HSE06 (relaxed in HSE06) predicts that substitutional F at the O site in amorphous InGaZnO4 quenched at 270 K/ps (parent site O, CN = 3: Zn (1.93 Å), In (2.06 Å), In (2.13 Å)) (remark: a learned potential made the glass; not checked against measurements; one site in one model) has a (+1/-1) charge transition level below the CBM of -1.04 eV.